Calculated properties

Q: What does DFT (r2SCAN) give for trigonal CsLuMo2O8 (P-3m1)?
A: The density is 4.16 g/cm³, the energy above competing phases is 8 meV/atom and the cohesive energy is 5.87 eV/atom.

Q: What does DFT (r2SCAN) give for Eu3Au2Zn2As4 (P-3m1)?
A: The energy of formation is -0.9 eV/atom.

Task: estimate the r²SCAN+rVV10 result for tetragonal aluminum vanadate (I41md).
Answer: volume 9 Å³/atom

Q: What does DFT (r2SCAN) give for monoclinic NiCoS4 (P21/c)?
A: The energy of formation is -0.4 eV/atom.

Q: What does r²SCAN+U give for tetragonal HgMnV2O6 (I41/amd)?
A: The volume is 22 Å³/atom.

Task: estimate the DFT (r2SCAN) result for hexagonal Nb2Co3Ni (P63/mmc).
Answer: net moment 1.1 μB/atom

Q: What does DFT-PBE give for rhombohedral Li2Nd2CS2 (R-3m) (remark: 4f moments left out)?
A: The net moment is 0.0 μB/atom.

Q: What does DFT (r2SCAN) give for triclinic La3Fe2Re2O12 (P1)?
A: The volume is 13 Å³/atom.

Task: estimate the r²SCAN+rVV10 result for orthorhombic osmium tetrafluoride (Fdd2).
Answer: energy of formation -1.8 eV/atom

Q: What does hybrid DFT (HSE06) give for tetragonal NaMgN (P-421m)?
A: The calculated band gap is 1.8 eV.

Q: What does DFT (r2SCAN) give for KLi3Zr2Br12 (C2)?
A: The density is 3.50 g/cm³, the energy above competing phases is 31 meV/atom and the cohesive energy is 3.52 eV/atom.

Q: What does DFT-PBE give for rhombohedral NaMnWCl6 (R3)?
A: The magnetisation μ0M in PBE is 0.11 T.

Q: What does r²SCAN+rVV10 give for monoclinic Cu2IO6 (C2)?
A: The net moment is 0.1 μB/atom.

Q: What does DFT (r2SCAN) give for MnCuP (P4/nmm)?
A: The energy of formation is -0.4 eV/atom.

Task: estimate the DFT (r2SCAN) result for monoclinic Li3Fe3Te2O12 (P2).
Answer: density 5.11 g/cm³, energy above competing phases 35 meV/atom and cohesive energy 4.46 eV/atom

Task: estimate the DFT (r2SCAN) result for trigonal Au4In3Sn3 (P3m1).
Answer: energy of formation -0.2 eV/atom